First-principles data

compound, space group, method, volume [Å³ per atom]
Ni2Na2Ge2O7, "Ama2, No. 40", PBE+U, 13.7